Calculated properties

compound & symmetry & system & method & remark & result \\
\hline
4H-SiC(0001), with one OH on each top Si atom & - & reaction O-H* + TiCl4 → O-TiCl3* + HCl (first ligand exchange), 0.98 nm² cell & transition-state theory on HSE06-D3(BJ)//r2SCAN+rVV10 & r2SCAN+rVV10 missed its lab check on barriers; a higher saddle may lie on the way; on the hexagonally stacked one of this polytype's two terraces & log10(k/s⁻¹) from the adsorbed state at 300 °C 4.5; log10(k/s⁻¹) from the adsorbed state at 400 °C 5.4 \\
first transition state in the aqueous cleavage of the Si-O bond of Si(OH)-O at a corner of the cage Si4O6, whose other corners bear H (a cluster model of SiO2) by H3PO4 & - & 3 further explicit waters, etchant at 1 mol/L, associative path; at this point: Si-O forms & ωB97M-V/SMD//B3LYP-D4 & - & Wiberg bond index of the Si–O bond to the leaving group 0.66; IAO atomic charge at the Si centre 1.89 e; IAO partial charge of the leaving oxygen atom -1.01 e; Wiberg bond index of the forming Si–O bond 0.19 \\
isolated slab with 8 metal-atom layers built from bulk ferroelectric Pca21 Hf₀.₅Zr₀.₅O₂ in the (011) orientation & - & P ∥ c, alternating Hf/Zr planes, 2 H₂O(ads) per face and 1 H⁺ moved (P+ face → P− face) per 37 Å² & one-shot HSE06 on r2SCAN+rVV10 orbitals and geometries & not checked against measurements; the bare film is only metastable & total adsorption energy E_ads of H₂O per cell, referenced to the clean film (negative = exothermic) -6.367 eV \\
adsorbate-free m-ZrO₂(1̄11) & - & ligand transfer O* + BBr3 → O-BBr2* + Br*, which hands Br to a top Zr atom (originally bonded to 6 O), simulation cell with a 1.33 nm² cross-section parallel to the surface & r2SCAN+rVV10 & - & ΔZPE of adsorption before reaction 0.04 eV \\
O vacancy in amorphous In-Ga-Sn-Zn oxide (In:Ga:Sn:Zn = 2:1:1:2) & - & sample size 24 (sites that can act as electron traps), Fermi level at EC & DD-PBE0 & a learned potential made the glass; not checked against measurements & proportion of sites with equilibrium charge state +2 58 %; proportion of sites with equilibrium charge state 0 42 % \\
β-Ga2O3 & C2/m & Ti on Ga's site next to interstitial O, charge 0, spin 1/2, on the Ga site with 6 O at a mean 2.00 Å, about C1 symmetry, nucleus: Ga with 5 O at 1.85 to 2.01 Å, 2.01 Å from the atom with the most spin & hybrid DFT (HSE06) & this charge is never the stable one; the isotropic part lacks core polarization & ⁶⁹Ga A-tensor eigenvalue of least magnitude -94.6 MHz; ⁶⁹Ga principal hyperfine coupling constant (second largest in magnitude) -98.1 MHz; ⁶⁹Ga principal hyperfine coupling constant (largest in magnitude) -105 MHz \\
Mg3CdTe4 & P-43m & interstitial Cr, an ordered alloy & r2SCAN+rVV10 & - & dNN(Cr–Te) at q = +2 2.74 Å; dNN(Cr–Te) at q = +1 2.81 Å; dNN(Cr–Cd) at q = 0 2.67 Å \\
originally bare (0001) face of alpha-Al₂O₃ after uptake of 7.3 HF molecules per square nanometer & - & removal of one surface atom as AlF3(g), simulation cell with a 1.37 nm² cross-section parallel to the surface & RPBE//r2SCAN+rVV10 & not checked against measurements; a rebuilt layer, which a real surface needn't reach; an upper bound & removal energy at the easiest site found, with any ligands taken from the surface 2.59 eV \\
clean iridium (111) surface & - & ordered monolayer of the carboxylic acid C12H25NO2 (R-COOH → RCOO* + ½ H2, R = 11-aminoundecyl), 2-molecule cell, 4.49 molecules/nm² & rev-vdW-DF2 & this kind of calculation missed its lab check; such tilts were far too large & mean tilt angle θ of the tails relative to the surface normal 38.5 degrees \\
aluminum nitride & - & complex formed by an interstitial H atom and a Be atom occupying an Al lattice site, ground-state configuration in each charge state & DD-r2SCAN & the pair may not be bound; not checked against measurements & lowest principal value of the elastic dipole tensor for q = -2, EF = E_VBM (positive = expansive) -7.8 eV; middle principal elastic dipole moment at charge -2, Fermi level at VBM (sign convention: positive expands the crystal) 6.5 eV; maximum eigenvalue of the elastic dipole tensor Pij for q = -2 and EF = E_VBM (positive = expansive) 6.9 eV \\
gaseous TaCl(OEt) & - & name: chloro(ethoxo)tantalum & binary-encounter-Bethe (BEB) theory on G0W0 levels//ωB97X-D3(BJ) & not checked against measurements; a ground state's spin is unsure; spin-contaminated & total cross section for ionization by electron impact at 8 eV 0.234 Å²; total cross section for ionization by electron impact at 10 eV 1.15 Å²; total cross section for ionization by electron impact at 12 eV 2.02 Å²; total cross section for ionization by electron impact at 15 eV 4.18 Å²; total cross section for ionization by electron impact at 20 eV 7.87 Å²; total cross section for ionization by electron impact at 30 eV 12.7 Å² \\
orthorhombic nickel monosilicide & Pnma & vacancy-mediated Be diffusion, Si-substitutional, in a pair with V_Si, axes chosen so that c > a > b & RPBE on r2SCAN geometries & the same calculation in r2SCAN missed its lab check & Ea for diffusion at constant cv 0.97 eV \\
cubic yttrium oxide & - & Ge atom occupying an Y lattice site, 6-fold O-coordinated Y site, mean distance 2.28 Å, total magnetic moment 0 μB for q = -1 and 1 μB for q = -2, metastable configuration for q = -1 & HISS & - & offset ΔQ of the potential energy curve minima for charge states -1 and -2 6.02 amu^½ Å; maximum ionic displacement between the -1 and -2 charge states 0.64 Å \\
O interstitial near the interfaces of HfO₂ on SiO₂ on Si(110) & - & 0.4 Å into the Si from interface 1, the upper (110) face of Si against SiO2, bonded to 2 Si at charge 0 & DFT (r2SCAN) & one site in one model; shallow levels aren't counted & stable defect charge state q from VBM to CBM of Si 0.00 e \\
MoBr₄_ads + H_ads → MoBr₃_ads + HBr_ads on the Si termination of hexagonal MoSi₂(101̄1) & - & - & RPBE//rev-vdW-DF2 & the surface itself rearranges; only an estimate, as no saddle converged; further bonds break past the saddle & activation energy Ea (reference: reactants adsorbed separately) 1.49 eV \\
gallium nitride & - & complex formed by a Li atom occupying a Ga lattice site and a B atom occupying a Ga lattice site, charge -1, spin 1/2, about C1 symmetry, nucleus: Li with 3 N at 1.95 to 1.96 Å, part of the defect, 2.56 Å from the atom with the most spin & hybrid DFT (HSE06) & - & ⁷Li isotropic hyperfine coupling constant -4.24 MHz; anisotropic ⁷Li hyperfine constant b (A∥ = a + 2b) 2.16 MHz; ⁷Li quadrupolar coupling constant CQ -0.41 MHz; quadrupolar asymmetry parameter ηQ 0.03; atomic spin population (Voronoi partitioning) 0.017 electrons; p-orbital spin population in the atom's PAW sphere 0.001 electrons \\